1. aqueous cleavage of the Si-Sb bond of SiH2(OH)-SbH2 (a cluster model of antimony-doped silicon) by acid hydrolysis with H3O⁺, 3 further explicit waters, etchant at 1 mol/L, associative path: r²SCAN-D4/SMD//B3LYP-D4 (remark: this method missed its lab check; no saddle was found, so a constrained structure stands in for it; probably too high, as the hydronium must stay beside the bond) Gibbs energy of the second transition state relative to the separated reactants (Si-O forms, 25 °C) 107.5 kJ/mol
2. wurtzite GaN in P63mc, Pb on Ga's site, charge 0, spin 1/2, about C3v symmetry, nucleus: N with 3 Ga at 1.92 to 1.93 Å and 1 Pb at 2.23 Å, 3.66 Å from the atom with the most spin, mean of 3 alike: r²SCAN on HSE06 geometries quadrupole coupling eQVzz/h of ¹⁴N 0.07 MHz, net spin on the atom (in its Voronoi cell) 0.166 electrons
3. amorphous InGaZnO_x (In/Ga/Zn molar ratio 2/1/3), In atom (bonded to 5 O; 2.47 Å from the defect) at an O vacancy with two H 3.6 and 3.9 Å away (charge +2; as one H on metal and a hydroxyl; the missing O was bonded to 1 In and 3 Zn; the metals nearest to the vacant site are Zn at 1.7 Å, Zn at 2.2 Å, Zn at 2.2 Å, In at 2.5 Å and Zn at 3.0 Å): r²SCAN (remark: not checked against measurements; a learned potential made the glass; without the cell's charged background, about 0.2 eV higher per unit of positive charge; with the core hole its sign may differ) initial-state In 1s binding-energy shift (relative to its element's mean in the defect-free film) 0.20 eV, initial-state In 1s binding-energy shift (relative to the same atom without the defect) 0.18 eV
4. perovskite-type BaTiO₃ in which lead replaces 2 of the barium atoms in 8 formula units, one quasi-random cell, stress-free, space group Cm, pseudocubic axes a ≤ b ≤ c, single domain at 0 K and fixed strain: r²SCAN+rVV10 with PBEsol's Born charges and ε∞ (remark: this method missed its lab check; the cell is polar, so this may be a frozen ferroelectric's response) mean static permittivity 119, static permittivity along a 159, static permittivity along b 159, static permittivity along c 41.0
5. the first transition state in the aqueous cleavage of the Ga-N bond of Ga(NH2)2(NH3)-NHGa(NH2)2(NH3) (a cluster model of GaN) by HF2⁻, 3 further explicit waters, etchant at 1 mol/L, a path on which the metal first binds the new group; at this point: Ga-F forms: B3LYP-D4/C-PCM Ga-N distance (bond to the leaving group) 2.040 Å, magnitude of the imaginary frequency 122 cm-1, Ga-F distance (forming bond) 2.560 Å, angle between the forming bond and the bond to the leaving group 94 degrees
6. cubic GaAs in #216, interstitial F at the core of the 30° Shockley partial dislocation with As core atoms, Burgers vector 1/6⟨112⟩, line along ⟨110⟩, glide plane (111), core structure: glide set, with its core atoms paired along the line, one defect per 16.0 Å of line: r²SCAN (remark: this method missed its lab check in Si; includes the potential of a charged line, which depends on the cell) binding energy to the dislocation (positive if they attract, Fermi level 0.1 eV above the valence band) 1.14 eV, binding energy to the dislocation (positive if they attract, Fermi level 0.65 eV above the valence band) 1.14 eV
7. AlCl₂–Cl bond-breaking step AlCl₃* → AlCl₂* + Cl* on Al-terminated Al₃Ta(110) with 8.6 CH₃ nm⁻² preadsorbed, 1.4 nm² cell: r²SCAN+rVV10//rev-vdW-DF2 (remark: the same calculation in rev-vdW-DF2 missed its lab check on clean surfaces' barriers; the layer has a lower arrangement that the search missed; any barrier to entering the layer is left out; no saddle was found on the path) energy of the proposed path's top relative to the gas-phase reactant 0.62 eV
8. amorphous In-Ga-Zn oxide (In:Ga:Zn = 3:1:1), Ga atom (with a share of the trapped electrons; neighbours O at 1.87, 1.87 and 1.93 Å; nearest metal In at 2.65 Å; 3.41 Å from the defect) at interstitial H (charge -1; as a hydroxyl; nearest metals Ga at 2.4 Å, In at 2.5 Å, In at 2.6 Å, Ga at 2.9 Å and In at 3.1 Å): r²SCAN ΔSCF (remark: not checked against measurements; a learned potential made the glass; it may ionize in a larger cell; metals trap two of the electrons, and in HSE06 such forms are almost never as stable as charge +1; includes a lasting rearrangement of the glass; without the cell's charged background, about 0.2 eV higher per unit of positive charge) core-level Ga 2p binding-energy shift (relative to its element's mean in the defect-free film) -0.70 eV
9. the aqueous conversion of [Zn(CH2N5)2(OH)(H2O)]⁻ (distorted tetrahedral, singlet, ligand bound by 2 ring N) to [Zn(CH2N5)2(OH)]⁻ (trigonal planar, singlet, ligand bound by 2 ring N), balanced by liquid water; ligand, in any protonation state: 5-aminotetrazolate: PBE0-D3(BJ)/SMD//B3LYP-D4 with no outer waters (remark: not checked against measurements) standard Gibbs energy change at 25 °C 13.1 kJ/mol
10. BN, B knock-on, hexagonal BN structure, bonded to 3 N, 192-atom cell at 0 K, at r2SCAN+rVV10's lattice, kicked along [1 -0.49 -0.51 -0.02], 31° from pointing at a bonded neighbour, on a line that passes 0.1 Å from the B atom 2.5 Å ahead, one trajectory after a recoil of 67.5 eV: PBEsol on r²SCAN geometries (remark: not checked against measurements) energy stored in the relaxed damage 13.68 eV
11. all-amorphous Al₂O₃-on-In₃GaZn₂O₈ stack, O vacancy with added NH (charge +6; 0.6 Å into the amorphous In3GaZn2O8 from the interface; nearest its centre are H at 0.5 Å, N at 0.5 Å and O at 1.6 Å) in a stack: PBEsol on HSE06 geometries (remark: atoms' shifts narrowly missed their lab check; one small model of the interface; includes a wider rearrangement of the stack; an unsure alignment; atoms move off their sites; the passivant doesn't stay bonded at the defect) initial-state O 1s binding-energy shift caused by the defect (one atom 3.0 Å from the defect's centre) 1.12 eV, initial-state Zn 2p binding-energy shift caused by the defect (one atom 3.1 Å from the defect's centre) 1.44 eV, initial-state O 1s binding-energy shift caused by the defect (one atom 3.1 Å from the defect's centre, the lower in value of 2 sorts there) 0.64 eV, initial-state O 1s binding-energy shift caused by the defect (one atom 3.1 Å from the defect's centre, the higher in value of 2 sorts there) 0.97 eV, initial-state Al 2p binding-energy shift caused by the defect (one atom 3.2 Å from the defect's centre) 1.67 eV, initial-state O 1s binding-energy shift caused by the defect (one atom 3.3 Å from the defect's centre) 0.35 eV
12. a single Ni adatom on Nb(100): transition-state theory on r²SCAN+rVV10 (remark: this method missed its lab check on barriers; the program warned about an electronic state) rate per path of hopping in the easiest direction (25 °C) 0.00012 s⁻¹, rate per path of hopping in the easiest direction (100 °C) 0.22 s⁻¹, rate per path of hopping in the easiest direction (250 °C) 1200 s⁻¹, rate per path of hopping in the easiest direction (400 °C) 140000 s⁻¹
13. gas-phase reaction Mo(MeCp)(CO)2(NO) + Si(NH2)4 → Mo(NHSi(NH2)3)(CO)2(NO) + MeCpH, second reactant: a molecular model of an amino group; surface modeled: silicon nitride; MeCpH: 1-methylcyclopentadiene: r²SCAN-D4//ωB97X-D3(BJ) (remark: not checked against measurements; the new group bends back onto the metal, which a surface may not allow) reaction enthalpy at 298 K 93.9 kJ/mol
14. perovskite BaTiO₃ with 1 Ba replaced by La and 1 Ti by Al in a supercell of 8 formula units, one quasi-random cell, stress-free, space group R3m, pseudocubic axes a ≤ b ≤ c: GGA-PBEsol (remark: the same calculation in r2SCAN+rVV10 missed its lab check; the cell is polar, so this may be a frozen ferroelectric's response) soft-mode frequency along a 79 cm-1, soft-mode frequency along b 79 cm-1, soft-mode frequency along c 79 cm-1, soft-mode share of the ionic permittivity along a 0.18, soft-mode share of the ionic permittivity along b 0.18, soft-mode share of the ionic permittivity along c 0.18
15. gaseous Mg(OH)(hfac)⁺, doublet, cation of: (hexafluoroacetylacetonato)(hydroxo)magnesium: ωB97X-D3(BJ) Hirshfeld charge on the Mg atom 0.79 e, Hirshfeld charge on the hydroxo ligand -0.35 e, Hirshfeld charge on the hexafluoroacetylacetonato ligand 0.56 e, Hirshfeld spin population on the Mg atom 0.01, Hirshfeld spin population on the hydroxo ligand 0.00, Hirshfeld spin population on the hexafluoroacetylacetonato ligand 0.99
16. Si(110), with one H on each top Si atom, reaction Si-H* + Si2Cl6 → Si-Si(SiCl3)Cl2* + HCl (ligand exchange on a hydrogen-ended surface; SiCl3 = trichlorosilyl), 1.25 nm² cell: r²SCAN+rVV10 H-Cl distance at the transition state (a bond that the reaction forms) 1.73 Å, Si-Si distance at the transition state (a bond that the reaction forms) 2.66 Å, Si-H distance at the transition state (a bond that the reaction breaks) 1.81 Å, Si-Cl distance at the transition state (a bond that the reaction breaks) 2.60 Å, lower bound on the transition state's imaginary frequency 709 cm-1